Within r2SCAN, Fe2P-type Pd2Si (-0.75% [11-20] uniaxial strain) is found to have a strain averaged over the two transverse directions of 0.341 %.
Zn2SiO4-II (-2% [001] uniaxial strain) was studied in PBEsol, where its strain averaged over the two transverse directions equals 0.802 %.
chalcopyrite AgAlSe2 (+0.5% [001] uniaxial strain) was studied in HSE06, where its strain averaged over the two transverse directions equals -0.199 %.
Within r2SCAN, Co3Al2 (space group R-3m) (-1.6% uniaxial strain along [0001]) is found to have a strain averaged over the two transverse directions of 0.195 %.
Hf2VS2Se4 (space group P-3m1, no. 164) (+0.8% [0001] uniaxial strain) was studied in r2SCAN+D3(BJ), where its strain averaged over the two transverse directions equals -0.062 %.
Ga4TeSe3 (space group P63mc) (+1.5% uniaxial strain along [1-100]) was studied in rev-vdW-DF2, where its strain averaged over the two transverse directions equals -0.346 %.
Within r2SCAN, trigonal BaSi2 (space group P-3m1, no. 164) (-2% [1-100] uniaxial strain) is found to have a strain averaged over the two transverse directions of 0.597 %.
Within HSE06, CuAu-ordered CuInS2 (space group P-4m2) (+0.5% uniaxial strain along [110]) is found to have a strain averaged over the two transverse directions of -0.250 %.
Within r2SCAN, B2AsBi (space group R3m, no. 160) (+2% [11-20] uniaxial strain) is found to have a strain averaged over the two transverse directions of -0.298 %.
NiO (space group R-3m, no. 166) (-0.75% [1-100] uniaxial strain) was studied in PBEsol, where its strain averaged over the two transverse directions equals 0.285 %.
Mo5Ge3 (space group I4/mcm, no. 140) (-0.75% [110] uniaxial strain) was studied in r2SCAN, where its strain averaged over the two transverse directions equals 0.218 %.
BaAlGeH (space group P3m1, no. 156) (+0.5% [0001] uniaxial strain) was studied in PBEsol, where its strain averaged over the two transverse directions equals -0.080 %.
NbWMoS6 (space group P3m1) (+3% uniaxial strain along [11-20]) was studied in r2SCAN+D3(BJ), where its strain averaged over the two transverse directions equals -0.691 %.
Within PBEsol, D019 Fe3Ga (+1% [0001] uniaxial strain) is found to have a strain averaged over the two transverse directions of -0.194 %.
Y6Ru4ZnCd (space group P4/mmm) (-0.75% uniaxial strain along [001]) was studied in r2SCAN, where its strain averaged over the two transverse directions equals 0.199 %.
Within r2SCAN, Sc3Ti5N8 (space group R-3m, no. 166) (+2% [1-100] uniaxial strain) is found to have a strain averaged over the two transverse directions of -0.409 %.